Simulation summary

## KHPo (space group Pm)
r²SCAN+rVV10 results
nearest-neighbour H–H distance: 0.75 Å
minimum potassium–hydrogen bond distance d_min: 2.88 Å
nearest-neighbour Po–Po distance: 3.23 Å

## Al3LaGe2 (space group P6_3/mmc)
r²SCAN results
EFG V_zz (La): -4.36 ×10²¹ V/m²
electric field gradient asymmetry η at the lanthanum nucleus: 0.00
La quadrupolar coupling constant C_Q (absolute value): 21.7 MHz
La NQR frequency ν_NQR (highest line): 4.66 MHz
EFG V_zz (Ge): -6.70 ×10²¹ V/m²
electric field gradient asymmetry η at the germanium nucleus: 0.00

## KTlSiS3 (space group C2/m)
r²SCAN+rVV10 results
EFG V_zz (K): 1.26 ×10²¹ V/m²
electric field gradient asymmetry η at the potassium nucleus: 0.27
K quadrupolar coupling constant C_Q (absolute value): 1.84 MHz
K NQR frequency ν_NQR (highest line): 0.929 MHz
EFG V_zz (Tl): -10.2 ×10²¹ V/m²
electric field gradient asymmetry η at the thallium nucleus: 0.21

## HfZnBa2Te5 (space group Cmc2_1)
r²SCAN+rVV10 results
barycentre of the filled part of the Te 5s band referenced to the valence band edge E_v: -10.57 eV
5p orbital population per Te atom (occupied states): 5.0
barycentre of the filled part of the Te 5p band referenced to the valence band edge E_v: -2.08 eV

## TiV2Ru (space group F-43m)
r²SCAN + spin-orbit coupling results
titanium orbital moment m_orb for S ∥ a: -0.004 Bohr magnetons
ruthenium orbital moment m_orb for S ∥ a: 0.004 Bohr magnetons

## rhombohedral lanthanum gallate
r²SCAN results
volumetric mass density: 7.23 g/cm³
lab value: LaGaO3 (perovskite, Pnma): density = 7.208 g/cm³ (from unit-cell volume)

## Zn5PdMg6 (space group P2/m)
r²SCAN results
average partial charge on magnesium by Bader partitioning: 1.55 e
average partial charge on palladium by Bader partitioning: -2.22 e
average partial charge on zinc by Bader partitioning: -1.41 e

## Os3IrK2O12 (space group C2)
r²SCAN results
DOS at E_F with SOC: 0.39 per eV per atom
E_coh (SOC): 4.91 eV/atom

## SnLa3O6 (space group R-3)
r²SCAN results
hole eff. mass (ab plane): 11 m₀
hole eff. mass (c direction): 10 m₀

## Ba5In4 (space group C2/m)
r²SCAN results
shear modulus: 10.1 GPa
E-modulus: 25.9 GPa
transverse contraction ratio: 0.29
volumetric mass density: 5.09 g/cm³
incompressibility K: 19.6 GPa
universal anisotropy: 1.7

## AcON (space group C2/m)
HSE results
computed direct gap E_g^dir: 2.00 eV
computed energy gap including spin-orbit interaction: 1.96 eV

## CuSr2LiP2 (space group P-6m2)
r²SCAN results
hole eff. mass (ab plane): 0.24 m₀
hole eff. mass (c direction): 1.6 m₀